Simulation summary

Task: estimate the PBEsol on r2SCAN geometries result for nickel diffusion by exchange with a vacancy in OsAl in Pm-3m (occupying the Os lattice site, associated with a missing Os atom) (remark: not checked against measurements).
Answer: solute–vacancy binding energy (positive = attractive) 0.17 eV

Task: estimate the r2SCAN result for lithium diffusion by exchange with a vacancy in TaN in P-6m2 (occupying the Ta lattice site, associated with a missing Ta atom) (remark: not checked against measurements; a structure wasn't relaxed in its final electronic state).
Answer: solute–vacancy binding energy (positive = attractive) 0.74 eV